According to r2SCAN+SOC, the (100) surface of MoB in I41/amd (4.7 Å film) has a work function φ of 4.2 eV.